Calculated properties

With DFT-PBEsol, we obtain for AlMo3 in Pm-3n, no. 223 (Cr3Si structure, sheared on the (001) plane in the [110] direction, all other stresses zero) a true shear stress (at 21% shear strain) of 19.5 GPa, a true shear stress (at 24.5% shear strain) of 21.3 GPa, a true shear stress (at 28% shear strain) of 22.3 GPa, a true shear stress (at 31.5% shear strain) of 22.6 GPa and a true shear stress (at 35% shear strain) of 21.9 GPa.